Computed values

Calculations on a neutral sulfur antisite on the selenium site (S(Se)) in Ge₃SSeTe (Cm, no. 8) (24-atom cell, from the pure elements) with DFT (PBEsol) yield an E_form of 0.0 eV. Calculations on the neutral carbon vacancy (V(C)) in silicon carbide (P6₃/mmc, no. 194) (36-atom cell, Si-rich) with revPBE (remark: doubtful: it includes the strain energy of another functional's geometry) yield an E_form of 2.1 eV. With TPSS, we obtain for a neutral H interstitial in SnSi3O8 (Cmmm) (24-atom cell, from the pure elements) (remark: doubtful: it includes the strain energy of another functional's geometry) an E_form of 3.5 eV. Calculations on a neutral calcium self-interstitial (Caᵢ) in CaAg (Cmcm, no. 63) (24-atom cell, Ca-rich) with DFT (PBE) yield an E_form of 1.9 eV.